DFT results

[DFT (PBE)] monoclinic ordered Ta₀.₅Nb₀.₅C (Cm, no. 8), under uniaxial strain of +0.5% in the [001] direction: density of states N(E) averaged over approximately EF ± 0.4 eV = 0.332 states/eV per atom
[GFN1-xTB (tight binding)] monoclinic VW₃S₂Se₆ (Pm, no. 6): V/N = 17.6 Å^3/atom
[DFT (PBEsol)] trigonal ordered Zn₀.₇₅Hg₀.₂₅Se₀.₂₅S₀.₂₅Te₀.₅ (P3m1, no. 156): theoretical density = 6.130 g/cc, average nearest-neighbor distance = 2.494 angstrom, lattice parameter a = 4.151 angstrom, unit-cell parameter c = 13.85 angstrom, average distance from the Zn site to its 4 nearest neighbors = 2.524 angstrom
[PET-OMat-S (machine-learned potential)] monoclinic Hg₅CdS₆ (Pm, no. 6), (001) in-plane biaxial strain of -2.25%: V/N = 26.1 Å^3/atom